orthorhombic TiMoN2F4 (space group Amm2, orthorhombic)
functional: PW91
remark: doubtful
hole mass (harmonic mean over directions): 0.658 m_e

C15 MgZn2 (space group Fd-3m)
functional: r2SCAN
density of states within about 0.2 eV of the Fermi level: 0.208 states/eV per atom

tetragonal ordered AlP0.6As0.4 (space group I-4m2, tetragonal)
functional: r2SCAN
hole mass (harmonic mean over directions): 0.356 m_e

Hf4SnO10 (space group C2/m)
functional: MACE-MPA-0 (machine-learned potential)
lowest optical phonon at the zone centre (negative if imaginary): 85.84 cm⁻¹

trigonal ordered ZnSe0.5Te0.5 (space group P3m1, trigonal)
functional: HSE06@PBE
computed band gap: 1.23 eV
observed: ZnSe0.5Te0.5 (alloy, F-43m): band gap = 2.3 eV

cubic Sn2MgIn (space group Fm-3m, cubic)
functional: PBE
volume: 26.2 Å³/atom

SnSi2 (space group I4/mmm)
functional: MACE-MPA-0 (machine-learned potential)
energy relative to the P3m1 structure: 232.0 meV/atom

orthorhombic CaZn2BiSb (space group Pmmm, orthorhombic)
functional: LAK
density of states within about 0.2 eV of the Fermi level: 0.341 states/eV per atom

orthorhombic FeAsCl (space group Pmn21, orthorhombic), at 7.5 GPa
functional: PBEsol
remark: without LO-TO splitting
highest zone-center phonon: 401 cm-1

cubic Ta3SiC4 (space group P-43m, cubic), +3% uniaxial strain along [001]
functional: PBE
computed band gap: 0.00 eV

tetragonal ordered LiCl0.8Br0.2 (space group I4/mmm, tetragonal)
functional: PBE+D3(BJ)
electron effective mass: 0.38 m_e

tetragonal Ti2HgO2 (space group P4mm, tetragonal)
functional: PBE
density of states within about 0.2 eV of the Fermi level: 0.825 states/eV per atom

tetragonal LiCuO (space group I4/mmm, tetragonal)
functional: GLLB-SC
computed band gap: 2.78 eV

Fe2Pt3Pd3 (space group Cmmm), at 20 GPa
functional: LDA
density of states within about 0.2 eV of the Fermi level: 1.180 states/eV per atom
spin polarisation near the Fermi level: -41.78 %
largest spin moment on one atom: 3.004 μB

trigonal MgGeZn4O6 (space group P3m1, trigonal)
functional: PBE
volume: 13.0 Å³/atom

rock-salt VN
functional: SevenNet-l3i5 (machine-learned potential)
longitudinal speed of sound in a polycrystal: 7.860 km/s
transverse speed of sound in a polycrystal: 2.562 km/s
elastic Debye temperature: 421.0 K
observed: Debye temperature = 420 K (calorimetric)

BC2N (space group Pmm2)
functional: PBEsol
lattice constant a: 2.525 Å
lattice constant b: 2.550 Å
lattice constant c: 3.627 Å
density: 3.472 g/cm³
mean distance to the nearest neighbour: 1.544 Å

tetragonal CaPbTe2 (space group P4/mmm, tetragonal)
functional: PBE
remark: without LO-TO splitting
highest zone-center phonon: 142 cm-1

trigonal Cd4SSe2Te (space group P3m1, trigonal)
functional: PBEsol
remark: without LO-TO splitting
highest zone-center phonon: 269 cm-1

orthorhombic Sn3SiGe2 (space group Imm2, orthorhombic), -2% biaxial strain in the (001) plane
functional: GFN1-xTB (tight binding)
energy relative to the unstrained cell: 4.852 meV/atom
mean in-plane stress, positive in tension: -1.430 GPa

Au5Sb (space group R32)
functional: MACE-MPA-0 (machine-learned potential)
formation energy: 0.03 eV/atom

WMo3S7Se (space group P3m1), +2% biaxial strain in the (0001) plane
functional: vdW-DF-C09
remark: doubtful: the gap is so narrow that the bands may be inverted
hole mass (harmonic mean over directions): 0.740 m_e

tetragonal PbBi2Te4 (space group I-4m2, tetragonal), at 6 GPa
functional: PBEsol
lattice constant a: 6.050 Å
lattice constant c: 11.91 Å
density: 8.647 g/cm³
mean distance to the nearest neighbour: 2.995 Å
shortest distance from Te to its first shell of neighbours: 2.961 Å
longest distance from Te to its first shell of neighbours: 3.145 Å
observed: PbBi2Te4 (trigonal, R-3m) at ambient pressure: density = 7.92 g/cm³

orthorhombic BaSrTi2O6 (space group Amm2, orthorhombic), at 4 GPa
functional: r2SCAN
electron effective mass: 0.65 m_e